First-principles data

At the LDA level, Cl₄InMoO in C2, no. 5 (remark: doubtful) shows a maximum spin magnetic moment on a single atom of 0.000 Bohr magnetons. According to PBEsol+SOC, Mn₂O₄V in C2/m, no. 12 (remark: not the ground state) has a maximum spin magnetic moment on a single atom of 4.184 Bohr magnetons and a highest atom-resolved orbital moment mL in absolute value of 0.037 Bohr magnetons.